With rev-vdW-DF2, we obtain for Ru(C6H6)(chd) adsorbed on Ru(10-15) precovered with 5.9 NH per nm² (1.69 nm² cell, chd: 1,3-cyclohexadiene) (remark: the layer rearranges into a higher form than its reference, and a lower one may exist; the search may have missed a lower arrangement of the layer) a shortest bond from adsorbate Ru to surface Ru of 2.57 Å, a shortest bond from adsorbate C to surface Ru of 2.17 Å, a longest Ru-C bond length within the adsorbate of 2.29 Å and a longest C-C bond length within the adsorbate of 1.54 Å.